First-principles data

yttrium bismuth aluminum selenide (YBiAl2Se6) (space group Pm, #6); r2SCAN+rVV10; crystallographic density Dx 4.86 g/cm3; energy relative to competing phases 32 meV atom⁻¹; cohesive energy Ec 4.18 eV atom⁻¹
sodium scandium sulfide (Na3Sc7S12) (space group P2/m, #10); DFT (r2SCAN); crystallographic density Dx 2.80 g/cm3; cohesive energy Ec 5.12 eV atom⁻¹
erbium mercury tin selenide (Er4HgSn4Se11) (space group C2/m, #12); DFT-PBEsol; crystallographic density Dx 7.05 g/cm3
LiAu2Bi intermetallic (space group Cmcm, #63); DFT (r2SCAN); crystallographic density Dx 12.68 g/cm3; energy relative to competing phases 60 meV atom⁻¹; cohesive energy Ec 2.95 eV atom⁻¹; DOS(EF) 0.34 per eV per atom